According to RPBE//r²SCAN+rVV10, the reaction Hf* + 4 F* + Hhfac(g) → Hf vacancy + HfF3(hfac)(g) + HF(g) at a top Hf atom (originally bonded to already come out onto the surface, 6.3 Å from its site, and has 6 F) on fluorinated m-HfO<sub>2</sub>(-111) with 18.3 F/nm² (in a rebuilt form of the surface, 1.31 nm² cell) (remark: r2SCAN+rVV10 missed its lab check on which materials etch; the surface has many rebuilt forms, and lower ones may exist; the surface is metastable, as it has a lower form) has an energy change of the overall reaction per etched atom of 1.24 eV.

According to rev-vdW-DF2//r²SCAN+rVV10, the reaction Al* + 3 F* + 2 Hacac(g) → Al vacancy + AlF(acac)2(g) + 2 HF(g) at a top Al atom (originally bonded to 3 O and 3 F) on fluorinated α-Al2O3(0001), with 15.3 F per nm² (1.37 nm² cell) (remark: r2SCAN+rVV10 missed its lab check on which materials etch) has an energy change of the overall reaction per etched atom of 3.14 eV.

According to ωB97M-V//r²SCAN+rVV10, the reaction Al* + 3 F* + 2 Hacac(g) → AlF(acac)2(g) + 2 HF(g) at the added Al atom (originally bonded to 5 F) on α-AlF<sub>3</sub>(01-12) with a single AlF<sub>3</sub> ad-unit (1.92 nm² cell) (remark: r2SCAN+rVV10 missed its lab check on which materials etch) has an energy change of the overall reaction per etched atom of 2.14 eV.

According to HSE06-D3(BJ)//r²SCAN+rVV10, the etch reaction ZrF4(s) + 3 HI(g) → ZrFI3(g) + 3 HF(g) of bulk ZrF4 (C2/c) (remark: only r2SCAN+rVV10 has a lab check's verdict) has an energy change of the overall reaction per etched atom of 2.90 eV.

At the rev-vdW-DF2//r²SCAN+rVV10 level, the reaction Hf* + 4 F* + Al(CH3)3(g) → HfF3(CH3)(g) + AlF(CH3)2(g) at the added Hf atom (originally bonded to 6 F) on HfF4(100) with one added HfF4 unit (1.52 nm² cell) (remark: r2SCAN+rVV10 missed its lab check on which materials etch) shows an energy change of the overall reaction per etched atom of 1.49 eV.

At the ωB97M-V//r²SCAN+rVV10 level, the etch reaction NiCl2(s) + CH3CN(g) → NiCl2(CH3CN)(g) of NiCl<sub>2</sub> bulk phase (R-3m) (remark: only r2SCAN+rVV10 has a lab check's verdict) shows an energy change of the overall reaction per etched atom of 1.70 eV.